First-principles data

YBiMg2O6 (R3), holes by r2SCAN with spin–orbit coupling (remark: The holes are so heavy that they may hop rather than move in bands, which the calculation assumes) => Seebeck coefficient (1e+18 cm⁻³ doping, 600 K) 882 μV K⁻¹, Seebeck coefficient (1e+19 cm⁻³ doping, 600 K) 683 μV K⁻¹, Seebeck coefficient (1e+20 cm⁻³ doping, 600 K) 485 μV K⁻¹, Seebeck coefficient (1e+21 cm⁻³ doping, 600 K) 286 μV K⁻¹
Ag2Ga2Se3S (C2), at 300 K by r2SCAN meta-GGA => phonon thermal conductivity 0.58 W/m-K, lattice thermal conductivity κ_l in the absence of isotopic disorder 0.58 W/m-K, lattice thermal conductivity of a polycrystal with 100 nm grains 0.51 W/m-K, thermal diffusivity due to phonons 0.35 mm²/s, constant-volume heat capacity 1.64 MJ/(m³ K), heat-capacity-weighted anharmonic linewidth (% of frequency) 5.0
BaCaFe4O7 (Cc) by r2SCAN+U => √⟨u_a²⟩ of Ba at 298 K 0.118 Å, root mean square displacement (RMSD) of Ba along the crystallographic b axis at 298 K 0.114 Å, 298 K rms displacement ⟨u_c²⟩^(1/2) of barium atoms 0.151 Å, √⟨u_a²⟩ of Ca at 298 K 0.089 Å, root mean square displacement (RMSD) of Ca along the crystallographic b axis at 298 K 0.087 Å, 298 K rms displacement ⟨u_c²⟩^(1/2) of calcium atoms 0.094 Å
BaSn2IF5 (Pmma), electrons by r2SCAN with spin–orbit coupling => Seebeck coefficient (1e+18 cm⁻³ doping, 600 K) -538 μV K⁻¹, Seebeck coefficient (1e+19 cm⁻³ doping, 600 K) -344 μV K⁻¹, Seebeck coefficient (1e+20 cm⁻³ doping, 600 K) -184 μV K⁻¹, Seebeck coefficient (1e+21 cm⁻³ doping, 600 K) -106 μV K⁻¹
B2 YZn (Pm-3m) by r2SCAN meta-GGA => Drude plasma frequency 4.5 eV, rms Fermi velocity 0.44 ×10⁶ m/s, DOS at E_F summed over both spin channels 0.92 per eV per atom, λ 0.54, electron-phonon coupling parameter for transport 0.69, phonon energy ħω where cumulative λ_tr(ω) reaches λ_tr/2 14 meV
SrTa2V2O11 (Cm), electrons by HSE06 with spin–orbit coupling => peak thermoelectric power factor per relaxation time at room temperature 4.3 ×10¹⁰ W/(m K² s), peak thermoelectric power factor per relaxation time at 600 K 12 ×10¹⁰ W/(m K² s), peak thermoelectric power factor per relaxation time at 900 K 21 ×10¹⁰ W/(m K² s)
GdCuOSe (P4/nmm) by r2SCAN and HSE06 => highest LO frequency of the IR-active modes 567 cm^-1
Sb4Se3 (R-3m), n-type carriers by HSE06 with spin–orbit coupling => Seebeck coefficient (1e+18 cm⁻³ doping, 300 K) 36 μV K⁻¹, Seebeck coefficient (1e+19 cm⁻³ doping, 300 K) 37 μV K⁻¹, Seebeck coefficient (1e+20 cm⁻³ doping, 300 K) 46 μV K⁻¹, Seebeck coefficient (1e+21 cm⁻³ doping, 300 K) -37 μV K⁻¹